DFT results

When N<sub>C</sub> in a sheet of C (+1.5% in-plane biaxial strain, 12.5% N doping) is calculated with HSE06 (remark: doubtful: the k-mesh, or the interpolation on it, may be too coarse), the total spin magnetic moment of the cell is 0.333 Bohr magnetons and the maximum site-projected spin moment is 0.058 Bohr magnetons.

We ran LDA on a neutral B-on-Fe antisite in calcite-type FeBO3 (R-3c) (40-atom cell) and found that its total spin magnetic moment of the cell is 5 Bohr magnetons and its maximum site-projected spin moment is 4.018 Bohr magnetons.

We ran PBE+D3(BJ) on neutral Va<sub>S</sub> (next to 3 Ti) in trigonal SnTiS<sub>4</sub> (P-3m1) (24-atom host supercell) and found that its total spin magnetic moment of the cell is 1.93 Bohr magnetons and its maximum site-projected spin moment is 0.489 Bohr magnetons.

When neutral Va<sub>Zn</sub> in defect chalcopyrite Al<sub>2</sub>ZnSe<sub>4</sub> (35-atom host supercell) is calculated with LDA, the total spin magnetic moment of the cell is 1.986 Bohr magnetons and the maximum site-projected spin moment is 0.364 Bohr magnetons.